Sr3SiO5 (P4/ncc) / HSE06 hybrid DFT / net magnetic moment μ: 0.00 μ_B/atom
tetragonal Pd6PbTe2 (No. 107) / r2SCAN meta-GGA / net magnetic moment μ: 0.00 μ_B/atom